Calculated properties

Ti3Se3S (P63/m)
functional: r²SCAN
mean Bader basin volume V_Bader of Ti: 10.0 Å³
mean Bader basin volume V_Bader of Se: 28.9 Å³
mean Bader basin volume V_Bader of S: 20.5 Å³

Mn2CoSn (Imm2)
functional: r²SCAN
mean Bader basin volume V_Bader of Mn: 13.0 Å³
mean Bader basin volume V_Bader of Co: 14.4 Å³
mean Bader basin volume V_Bader of Sn: 20.0 Å³

hexagonal AuCa₃Ga₃Ge₂ (P-62m, #189)
functional: r²SCAN
mean Bader basin volume V_Bader of Ca: 13.7 Å³
mean Bader basin volume V_Bader of Au: 27.7 Å³
mean Bader basin volume V_Bader of Ga: 19.8 Å³
mean Bader basin volume V_Bader of Ge: 29.2 Å³

tetragonal CrGeMo₂ (P4₂/mmc, #131)
functional: r²SCAN
mean Bader basin volume V_Bader of Mo: 15.2 Å³
mean Bader basin volume V_Bader of Cr: 11.7 Å³
mean Bader basin volume V_Bader of Ge: 15.9 Å³

CaCrZr2N4 (Cmcm)
functional: r²SCAN
mean Bader basin volume V_Bader of Ca: 12.3 Å³
mean Bader basin volume V_Bader of Cr: 8.8 Å³
mean Bader basin volume V_Bader of Zr: 11.5 Å³
mean Bader basin volume V_Bader of N: 14.2 Å³

Ba3In2Si4 (C2/m)
functional: r²SCAN
mean Bader basin volume V_Bader of Ba: 28.2 Å³
mean Bader basin volume V_Bader of In: 25.0 Å³
mean Bader basin volume V_Bader of Si: 29.7 Å³

tetragonal Au₂Pd₅Sn (I4/mmm, #139)
functional: r²SCAN
mean Bader basin volume V_Bader of Pd: 15.7 Å³
mean Bader basin volume V_Bader of Au: 17.6 Å³
mean Bader basin volume V_Bader of Sn: 15.2 Å³

hexagonal Bi₂PdY₆ (P-62m, #189)
functional: r²SCAN+rVV10
mean Bader basin volume V_Bader of Y: 20.8 Å³
mean Bader basin volume V_Bader of Pd: 40.5 Å³
mean Bader basin volume V_Bader of Bi: 44.5 Å³